Computed values

## Sn2GeSbAs [P-3m1, #164]
DFT (r2SCAN) results
magnetic moment per atom: 0.00 μB/atom

## ordered In0.5Ga0.5F3 [R-3, #148]
r²SCAN+U results
magnetic moment per atom: 0.00 μB/atom

## Li2SiO3 [Cmc21]
r²SCAN+rVV10 results
magnetic moment per atom: 0.00 μB/atom

## BaB2Se6 [Cmce]
HSEsol results
magnetic moment per atom: 0.00 μB/atom

## KMnO4 [I41/a]
DFT (r2SCAN) results
magnetic moment per atom: 0.00 μB/atom

## SrFe2P2 [I4/mmm]
DFT (PBE) results
magnetic moment per atom: 0.00 μB/atom

## SrMnF6 [R-3m, #166]
DFT (r2SCAN) results
magnetic moment per atom: 0.00 μB/atom

## Li2FeN [P6/mmm]
DFT (PBE) results
magnetic moment per atom: 0.00 μB/atom